{"formula": "Co1 O6 Ta1 Ti1", "sg": "Cmm2", "xc": "r²SCAN+U", "mass density [g/cm^3]": 6.86}
{"formula": "Al1 Li1 N4 Si2", "sg": "I-4", "xc": "DFT-r2SCAN", "mass density [g/cm^3]": 3.16, "energy above the convex hull of competing phases [meV atom⁻¹]": 35, "cohesive energy (E_coh) [eV atom⁻¹]": 5.57}
{"formula": "Hf1 Nb2 Os2 Ta2 W12", "sg": "Cmmm", "xc": "DFT-r2SCAN", "mass density [g/cm^3]": 17.76, "energy above the convex hull of competing phases [meV atom⁻¹]": 12, "cohesive energy (E_coh) [eV atom⁻¹]": 7.91, "density of states at the Fermi level [per eV per atom]": 0.34}
{"formula": "As7 B1 Ni8 Ti1 Zr7", "sg": "Cm", "xc": "DFT-r2SCAN", "mass density [g/cm^3]": 7.92, "energy above the convex hull of competing phases [meV atom⁻¹]": 56, "cohesive energy (E_coh) [eV atom⁻¹]": 5.40, "density of states at the Fermi level [per eV per atom]": 0.48}
{"formula": "Ge2 Ta1", "sg": "I4/mmm", "xc": "DFT-r2SCAN", "mass density [g/cm^3]": 11.22, "energy above the convex hull of competing phases [meV atom⁻¹]": 77, "cohesive energy (E_coh) [eV atom⁻¹]": 5.38, "density of states at the Fermi level [per eV per atom]": 0.25, "experimental value": "Ge2 Ta1 (CrSi2 type, P6222): density = 11.392 g/cm³ (X-ray density)"}
{"formula": "(H3O)Cd(HCl)I2Cl", "sg": "C2/m", "xc": "r²SCAN+rVV10", "mass density [g/cm^3]": 3.47, "energy above the convex hull of competing phases [meV atom⁻¹]": 36, "cohesive energy (E_coh) [eV atom⁻¹]": 2.69}
{"formula": "MgZnSe2", "sg": "P-4m2", "xc": "DFT-r2SCAN", "mass density [g/cm^3]": 4.21, "energy above the convex hull of competing phases [meV atom⁻¹]": 18, "cohesive energy (E_coh) [eV atom⁻¹]": 3.20}
{"formula": "As1 Si1", "sg": "P63/mmc", "xc": "DFT-r2SCAN", "mass density [g/cm^3]": 3.57, "energy above the convex hull of competing phases [meV atom⁻¹]": 16, "cohesive energy (E_coh) [eV atom⁻¹]": 3.88, "experimental value": "As1 Si1 (C2/m): density = 3.76 g/cm³"}
{"formula": "Ge2 Na2 O5", "sg": "Pbca", "xc": "DFT-r2SCAN", "mass density [g/cm^3]": 3.91, "energy above the convex hull of competing phases [meV atom⁻¹]": 23, "cohesive energy (E_coh) [eV atom⁻¹]": 4.58}
{"formula": "Ca1 O5 W1 Zn1", "sg": "C2/c", "xc": "DFT-r2SCAN", "mass density [g/cm^3]": 4.84, "cohesive energy (E_coh) [eV atom⁻¹]": 5.63}
{"formula": "Nb2 O8 Sr3", "sg": "R-3m", "xc": "DFT-r2SCAN", "mass density [g/cm^3]": 4.70, "energy above the convex hull of competing phases [meV atom⁻¹]": 62, "cohesive energy (E_coh) [eV atom⁻¹]": 6.29}
{"formula": "As2 Fe2 H2 O8 Zn1", "sg": "C2/m", "xc": "r²SCAN+U", "mass density [g/cm^3]": 3.99, "energy above the convex hull of competing phases [meV atom⁻¹]": 106}